Computed values

Within LDA, polar Pca2₁ Hf0.5Zr0.5O2 containing Ca on 3.12% of cation sites together with compensating O-site vacancies on 1.56% of O sites (coherently strained (111) film, +2% biaxial, disorder represented by one Zr16Hf15CaO63 quasirandom cell, single ferroelectric domain, 1-axis long, 3-axis parallel to the fluorite-referenced polarization) (remark: not checked against measurements) is found to have a stiffness tensor element c44 of 75 GPa, a stiffness tensor element c55 of 70 GPa and a stiffness tensor element c66 of 103 GPa.
Within LDA, polar Pca2₁ HfO2 containing Be on 3.12% of cation sites together with compensating O-site vacancies on 1.56% of O sites (coherently strained (001) film, +2% biaxial, disorder represented by one Hf31BeO63 quasirandom cell, single ferroelectric domain, 1-axis long, 3-axis parallel to the fluorite-referenced polarization) (remark: not checked against measurements) is found to have a stiffness tensor element c44 of 86 GPa, a stiffness tensor element c55 of 76 GPa and a stiffness tensor element c66 of 112 GPa.
Within HSE06, polar orthorhombic (Pca21) HfO2 with Ca on 3.12% of the cation sites and compensating vacancies on 1.56% of the O sites (stress-free, one quasi-random Hf31CaO63 cell, single domain, axis 1 the long one and 3 along the polarization as counted from fluorite) (remark: not checked against measurements) is found to have a stiffness tensor element c44 of 93 GPa, a stiffness tensor element c55 of 83 GPa and a stiffness tensor element c66 of 123 GPa.
Within LDA, polar Pca2₁ Hf0.5Zr0.5O2 containing Sc on 12.5% of cation sites together with compensating O-site vacancies on 3.12% of O sites (coherently strained (001) film, 0% biaxial, disorder represented by one Hf14Zr14Sc4O62 quasirandom cell, single ferroelectric domain, 1-axis long, 3-axis parallel to the fluorite-referenced polarization) (remark: not checked against measurements; the polar phase is strongly distorted) is found to have a stiffness tensor element c44 of 66 GPa, a stiffness tensor element c55 of 58 GPa and a stiffness tensor element c66 of 93 GPa.
polar Pca2₁ Hf0.5Zr0.5O2 containing Mn on 9.38% of cation sites together with compensating O-site vacancies on 4.69% of O sites (σ = 0, Zr15Hf14Mn3O61 SQS (one configuration), monodomain, direction 1 = longest axis, direction 3 = +P defined from the fluorite structure) was studied in PBEsol (remark: not checked against measurements), where its stiffness tensor element c44 equals 62 GPa, its stiffness tensor element c55 equals 62 GPa and its stiffness tensor element c66 equals 85 GPa.
Within r2SCAN+rVV10, polar orthorhombic (Pca21) Hf0.5Zr0.5O2 with Ge on 6.25% of the cation sites ((001) film at -2% biaxial strain, one quasi-random Hf15Zr15Ge2O64 cell, single domain, axis 1 the long one and 3 along the polarization as counted from fluorite) (remark: not checked against measurements) is found to have a stiffness tensor element c44 of 92 GPa, a stiffness tensor element c55 of 92 GPa and a stiffness tensor element c66 of 139 GPa.
polar Pca2₁ ZrO2 containing Mg on 3.12% of cation sites together with compensating O-site vacancies on 1.56% of O sites (coherently strained (111) film, +1% biaxial, disorder represented by one Zr31MgO63 quasirandom cell, single ferroelectric domain, 1-axis long, 3-axis parallel to the fluorite-referenced polarization) was studied in r2SCAN+rVV10 (remark: not checked against measurements), where its stiffness tensor element c44 equals 77 GPa, its stiffness tensor element c55 equals 71 GPa and its stiffness tensor element c66 equals 107 GPa.
polar Pca2₁ HfO2 containing Mg on 3.12% of cation sites together with compensating O-site vacancies on 1.56% of O sites (coherently strained (001) film, -1% biaxial, disorder represented by one Hf31MgO63 quasirandom cell, single ferroelectric domain, 1-axis long, 3-axis parallel to the fluorite-referenced polarization) was studied in r2SCAN+rVV10 (remark: not checked against measurements), where its stiffness tensor element c44 equals 94 GPa, its stiffness tensor element c55 equals 97 GPa and its stiffness tensor element c66 equals 139 GPa.
polar orthorhombic (Pca21) HfO2 with Al on 12.5% of the cation sites and compensating vacancies on 3.12% of the O sites, with the dopants clustered on neighbouring sites (stress-free, Hf28Al4O62 cell, single domain, axis 1 the long one and 3 along the polarization as counted from fluorite) was studied in r2SCAN (remark: not checked against measurements), where its stiffness tensor element c44 equals 91 GPa, its stiffness tensor element c55 equals 62 GPa and its stiffness tensor element c66 equals 114 GPa.
Within LDA, orthorhombic Pca2₁ ZrO2 with Si on 6.25% of cation sites, the dopants ordered in consecutive neighbouring cation planes perpendicular to the polar phase's b axis (σ = 0, Zr30Si2O64 simulation cell, monodomain, direction 1 = longest axis, direction 3 = +P defined from the fluorite structure) (remark: not checked against measurements) is found to have a stiffness tensor element c44 of 77 GPa, a stiffness tensor element c55 of 66 GPa and a stiffness tensor element c66 of 104 GPa.
Within PBEsol, polar o-HfO2 (Pca21) with 12.5% La on the cation sublattice in adjacent-site clusters and 3.12% compensating vacancies on the O sublattice (σ = 0, Hf28La4O62 simulation cell, monodomain, direction 1 = longest axis, direction 3 = +P defined from the fluorite structure) (remark: not checked against measurements; the polar phase is strongly distorted) is found to have a stiffness tensor element c44 of 57 GPa, a stiffness tensor element c55 of 60 GPa and a stiffness tensor element c66 of 93 GPa.
Within PBEsol, polar Pca2₁ Hf0.5Zr0.5O2 containing Mg on 3.12% of cation sites together with compensating O-site vacancies on 1.56% of O sites (coherently strained (001) film, -3% biaxial, disorder represented by one Zr16Hf15MgO63 quasirandom cell, single ferroelectric domain, 1-axis long, 3-axis parallel to the fluorite-referenced polarization) (remark: not checked against measurements) is found to have a stiffness tensor element c44 of 83 GPa, a stiffness tensor element c55 of 94 GPa and a stiffness tensor element c66 of 138 GPa.
polar Pca2₁ HfO2 containing Sc on 6.25% of cation sites together with compensating O-site vacancies on 1.56% of O sites (coherently strained (111) film, -1% biaxial, disorder represented by one Hf30Sc2O63 quasirandom cell, single ferroelectric domain, 1-axis long, 3-axis parallel to the fluorite-referenced polarization) was studied in r2SCAN (remark: not checked against measurements), where its stiffness tensor element c44 equals 92 GPa, its stiffness tensor element c55 equals 92 GPa and its stiffness tensor element c66 equals 130 GPa.
polar Pca2₁ HfO2 containing Fe on 18.8% of cation sites together with compensating O-site vacancies on 4.69% of O sites (σ = 0, Hf26Fe6O61 SQS (one configuration), monodomain, direction 1 = longest axis, direction 3 = +P defined from the fluorite structure) was studied in r2SCAN+rVV10 (remark: not checked against measurements), where its stiffness tensor element c44 equals 68 GPa, its stiffness tensor element c55 equals 54 GPa and its stiffness tensor element c66 equals 98 GPa.
Within LDA, polar orthorhombic (Pca21) HfO2 with Lu on 6.25% of the cation sites and compensating vacancies on 1.56% of the O sites (stress-free, one quasi-random Hf30Lu2O63 cell, single domain, axis 1 the long one and 3 along the polarization as counted from fluorite) (remark: not checked against measurements) is found to have a stiffness tensor element c44 of 90 GPa, a stiffness tensor element c55 of 91 GPa and a stiffness tensor element c66 of 129 GPa.
Pca21-phase Hf0.5Zr0.5O2 doped with 6.25% La and 3.12% Ce (cation-site basis) and containing 1.56% compensating O vacancies (O-site basis) (σ = 0, Zr15Hf14La2CeO63 SQS (one configuration), monodomain, direction 1 = longest axis, direction 3 = +P defined from the fluorite structure) was studied in r2SCAN+rVV10 (remark: not checked against measurements), where its stiffness tensor element c44 equals 84 GPa, its stiffness tensor element c55 equals 76 GPa and its stiffness tensor element c66 equals 110 GPa.